Calculated properties

At the r²SCAN+rVV10 level, a substrate-free Hf0.5Zr0.5O2 film with a thickness of 6 cation layers, cut parallel to the (010) plane of the polar Pca21 crystal (polar axis: c, ordering: alternate Hf and Zr planes, adsorbate loading per face: 1 HF per 27 Å²) (remark: not checked against measurements) shows an expansion (+) or contraction (−) of the 1–2 cation layer spacing relative to bulk (numbering starts at the outermost layer, both faces averaged) of -1.3 %, an expansion (+) or contraction (−) of the 2–3 cation layer spacing relative to bulk (numbering starts at the outermost layer, both faces averaged) of 0.2 % and an expansion (+) or contraction (−) of the 3–4 cation layer spacing relative to bulk (numbering starts at the outermost layer, both faces averaged) of -0.5 %.
At the RPBE level, interfacial N in the Rh(111)/Ta-TaN(0001) coincidence interface (Ta-terminated TaN, WC structure type) (areal solute density 1/1.00 nm⁻², commensurate 16:13 surface cells, θ = 13.9°, ε(TaN) = 1.5%, 1.5%) (remark: the same calculation in r2SCAN missed its lab check; an idealized interface, with no sites tried inside the TaN; the conductor would break within itself first) shows a Rice-Wang ΔW_sep per solute, solute retained on the cleaved TaN surface (< 0 embrittling) of -2.40 eV.
At the optB88-vdW//rev-vdW-DF2 level, the reaction OCHC(O)O* + O* → OC(O)CO* + OH* on the Cu(111) surface (remark: the same calculation in rev-vdW-DF2 missed its lab check) shows a barrier height from the separately adsorbed reactants of 0.74 eV.
At the PBEsol ΔSCF on r²SCAN+rVV10 geometries level, an N atom (bonded to 2 C and Si; one of 2 alike) of intact adsorbed SiH(NMe2)3 on clean (010) face of orthorhombic NiSi (Pnma, shortest axis b) (θ = 0.89 nm⁻²) (remark: not checked against measurements; the thin slab distorts; the surface is metastable, as it has a lower form; at best metastable, as a reacted form is lower; the hole is probably overscreened in this small cell) shows a N 1s core-level shift (CLS) referenced to N with 2 C and one Si as bonded neighbors in the free SiH(NMe2)3 molecule, corrected by adding the work function of the adsorbate-free surface of -0.23 eV.
At the DFT (LDA) level, Nd-doped m-HfO2 (P21/c), 6.25 cat% Nd, with 1.56% compensating O vacancies (Hf30Nd2O63 SQS supercell, one configuration, matched to the polar phase's (111) plane at +2% biaxial strain, own lowest-energy orientation) (remark: not checked against measurements) shows a mean static dielectric constant at fixed strain of 18.8, a static permittivity normal to the film at fixed strain, with its long axis at about 55° to the film's normal, its twofold axis at about 55° to the film's normal and the normal within its obtuse angle of 19.2, an average high-frequency dielectric constant ε∞ of 5.11, a smallest principal static relative permittivity, strain-clamped of 16.1, an intermediate principal value of the clamped static dielectric tensor of 19.5 and a maximum principal static dielectric constant, strain-clamped of 20.8.
At the r²SCAN+rVV10 level, the etch step *MoCl + *Cl → MoCl2(g) (the Mo is an adatom, and takes Cl from the terrace) on Mo(110) with 3.6×10¹⁴ cm⁻² Cl adsorbed on the terrace (1.12 nm² slab cell) (remark: not checked against measurements; the open-shell product is less sure) shows a ΔE to the separated products of 5.64 eV, a desorption energy of the volatile product of 5.47 eV and a product desorption energy from the most stable adsorption geometry found of 5.80 eV.
At the CCSD(T)//ωB97X-D3(BJ) level, the gas-phase dissociation GaMe2(nPr) → GaMe2 + nPr (remark: not checked against measurements) shows a bond strength (BDE, 0 K) of 3.13 eV.
According to vdW-DF2, ClF3 adsorbed on Ir(111)-(2×2)-O with 0.25 ML O in fcc hollows (coverage 0.98 per nm², reacted: split into Cl (on Ir) and 3 × F (on Ir), 3 Cl-F bonds opened) (remark: not checked against measurements; other products may be lower) has an energy change on reactive adsorption of the gas-phase molecule (negative if exothermic) of -6.49 eV.
According to ωB97M-V//ωB97X-D3(BJ), the gas-phase dissociation AlMe(hfac)⁻ → AlMe + hfac⁻ (hfac: hexafluoroacetylacetonato) (remark: not checked against measurements; a ground state's spin is unsure) has a fragmentation energy at 0 K of 2.65 eV.
At the LAK on r²SCAN geometries level, an H on metal at an O vacancy holding two H (charge +2) in a-In–Ga–Zn–O with cation ratio In:Ga:Zn = 1:1:2 (remark: such values missed their lab check, which had only other elements; a learned potential made the glass; some sites include a lasting rearrangement of the glass) shows a mean magnitude of the ²H quadrupolar coupling constant C_Q over 5 sites of 0.050 MHz, a smallest ²H NMR quadrupolar coupling magnitude C_Q in a set of 5 sites of 0.034 MHz, an upper end of the range of ²H C_Q magnitudes at 5 sites of 0.069 MHz and a 1σ scatter of absolute ²H C_Q values over 5 sites of 0.013 MHz.
At the DFT-r2SCAN level, SiC (polytype 4H, P63mc) with 3.8×10²⁰ cm⁻³ of Ge impurities at 0.781% occupancy of the Si sublattice (periodic array of neutral dopants, site beside 4 C (hexagonal), at the undoped r2SCAN lattice, site symmetry 3m) (remark: not checked against measurements; another form is close in energy, and other methods may prefer it) shows a stress-free strain along c of 0.038 %, a strain normal to the c axis if the cell were allowed to relax of 0.038 %, a doping-induced linear strain coefficient β (ε = βN) of 1.02 Å³ and a calculated ΔEg from dopant-induced strain only of 0.000 eV.
At the r²SCAN-D4//ωB97X-D3(BJ) level, the gas-phase dissociative electron attachment e⁻ + In(vinyl) → In + C2H3⁻ (remark: not checked against measurements) shows a thermodynamic threshold energy at 0 K of 1.92 eV.
At the transition-state theory on ωB97M-V//r²SCAN+rVV10 level, the reaction O-H* + Hf(NMe2)4 → O-Hf(NMe2)3* + HNMe2 (Hf(NMe2)4 = tetrakis(dimethylamido)hafnium) at a full inhibitor layer of aniline (bound by aniline + OH* → C6H6N* + H2O; 4.5 per nm²), less one molecule per cell, on OH-terminated amorphous Al2O3 (7.2 OH nm⁻²) (at a gas pressure of 10 Pa, in a 1.11 nm² simulation cell) (remark: not checked against measurements; from a constrained structure, not a true saddle; one patch of a glass that a learned potential made; the final products' energy is unknown; the slab has a lower form; with estimated vibrations) shows a common logarithm of the net per-site reaction rate in s⁻¹ at 150 °C, competition from other reactions ignored of -44.7, a common logarithm of the net per-site reaction rate in s⁻¹ at 250 °C, competition from other reactions ignored of -37.4 and a common logarithm of the net per-site reaction rate in s⁻¹ at 350 °C, competition from other reactions ignored of -32.4.
According to transition-state theory on r²SCAN-D4//PBE0-D3(BJ), the gas-phase reaction Ir(Me-amd)(cod) + NH3 → Ir(NH2)(cod) + HMe-amd (Me-amd: N,N'-dimethylacetamidinato, cod: 1,5-cyclooctadiene) (remark: not checked against measurements; the saddle lies below the separated products; a species has a lower, rearranged form; the reactants first form a complex; the barrier from the reactants' complex may be much higher) has a common logarithm of the pseudo-unimolecular rate constant in s⁻¹ at 200 °C with the co-reactant at 100 Pa of -7.4, a common logarithm of the pseudo-unimolecular rate constant in s⁻¹ at 300 °C with the co-reactant at 100 Pa of -4.4 and a common logarithm of the pseudo-unimolecular rate constant in s⁻¹ at 400 °C with the co-reactant at 100 Pa of -2.4.
At the r²SCAN+rVV10 level, Si0.5Ge0.5(100) with 19.6 O atoms per nm² adsorbed onto its 2×1 phase of doubly Cl-occupied dimers (one Cl on each atom) (1.23 nm² slab cell) (remark: a rebuilt layer, which a real surface needn't reach; one random arrangement of the alloy; this method missed its lab check on level shifts) shows a ΔV_vac relative to the unmodified surface, referenced to the bulk-like potential in the slab interior of -0.39 eV.
At the r²SCAN+rVV10 with PBEsol's Born charges and ε∞ level, (Al + F)-doped rutile TiO2 (8-f.u. cell, 1 Ti replaced with Al, 1 O replaced with F) (lowest-energy configuration found, (110) film under -2% biaxial strain, space group Cm, ideal rutile axes with a ≤ b, single domain at 0 K and constant strain) (remark: this method missed its lab check; the cell is polar, so this may be a frozen ferroelectric's response; undoped rutile TiO2 comes out much too soft) shows a secant permittivity along the film normal between ±1 MV/cm of 86.6, an induced out-of-plane polarisation at a field of 1 MV/cm, in the stiffer sense of 6.05 μC cm⁻² and an energy density ∫E dP on charging to 1 MV/cm in the stiffer of the two out-of-plane directions of 2.82 J/cm³.